Calculated properties

[r2SCAN+rVV10] C7H8N4S (P21): formation enthalpy = -0.03 eV atom⁻¹
[r²SCAN] Ca6RuO8 (Fm-3m): formation enthalpy = -2.83 eV atom⁻¹
[r2SCAN+rVV10] Ba2SnSbSe5 (Cmc21): formation enthalpy = -1.29 eV atom⁻¹
[r2SCAN+rVV10] NaSrBr2Cl (Cmcm): formation enthalpy = -2.32 eV atom⁻¹
[r²SCAN] Ca2Ag5Zn4 (Fmmm): formation enthalpy = -0.17 eV atom⁻¹
[r²SCAN] Hf4TaC5 (I4/m): formation enthalpy = -1.04 eV atom⁻¹
[r²SCAN] Zr2PtZn16 (R3m): formation enthalpy = -0.26 eV atom⁻¹
[r²SCAN] La8IrZn2 (C2/m): formation enthalpy = -0.29 eV atom⁻¹
[r²SCAN] Cu2FeSe4 (Imma): formation enthalpy = -0.20 eV atom⁻¹
[r2SCAN+U] Tl2CaCoF6 (R-3m): formation enthalpy = -2.75 eV atom⁻¹
[r2SCAN+rVV10] Cs2RuBr2F4 (Fmmm): formation enthalpy = -2.15 eV atom⁻¹
[r²SCAN] LaPd3Ge2 (P63/mmc): formation enthalpy = -0.78 eV atom⁻¹